| Compound | Space group | Case | Method | Result | experiment |
|---|---|---|---|---|---|
| WVO4 | Cmmm | (010) surface, 10.3 Å film | GGA-PBE | magnetic moment 0.37 μB per atom | - |
| Hf2ZrS4Te2 | - | ultrathin sheet | PBE+rVV10L | calculated widest gap near the Fermi level 0.579 eV; calculated gap between filled and empty levels 0.579 eV | - |
| (110)-oriented zinc-blende AlSb surface | - | 13.1 Å film | PBE+D3 | ionization energy 4.66 eV | ionisation energy = 5.22 eV (single crystal, (110) face, 2e+17 carriers per cm³, 300 K, p-type, photoemission threshold) |
| CdSiN2 | R3m, rhombohedral | Ag-on-Cd substitution, 1 in 7 | GGA-PBE | calculated gap between filled and empty levels 0.000 eV | - |
| VHfZrNbO8 | I-4, tetragonal | - | LAK | magnetic moment 0.17 μB per atom | - |
| Sr2PdO3 | - | (001)-oriented film, about 13 Å thick | optB88-vdW | ionization energy 2.72 eV | - |
| (100)-oriented NiAgIn4 surface | I422, tetragonal | 10.2 Å film | SevenNet-0 (machine-learned potential) | surface energy 0.40 J/m² | - |
| AlIn3Sb3N | R3m, rhombohedral | - | MACE-MPA-0 (machine-learned potential) | shear modulus (Hill average) 16.08 GPa; Young's modulus (Hill average) 43.69 GPa; highest zone-centre vibration of the computed cell 550.4 cm⁻¹; energy of mixing from In4Sb3N and Al4Sb3N in the P-43m structure -15.26 meV/atom; Poisson's ratio (Hill average) 0.358; longitudinal speed of sound in a polycrystal 3.618 km/s | - |
| LiPd2Sb | Fm-3m | (110) surface, 9.0 Å film | WC | work function 4.10 eV | - |
| (11-20)-oriented 2H-SiC surface | P6_3mc, hexagonal | 4.6 Å film, hydrogen-capped | r²SCAN | surface energy relative to the bulk and H2 molecules 0.015 J/m² | - |
| (110)-oriented NiAg3 surface | P4/mmm, tetragonal | 6.0 Å film | SevenNet-l3i5 (machine-learned potential) | surface energy 0.92 J/m² | - |
| (100)-oriented KNi2Se2 surface | I4/mmm, tetragonal | 3.9 Å film | GGA-PBEsol | density of states within about 0.2 eV of the Fermi level 0.787 states/eV per atom | - |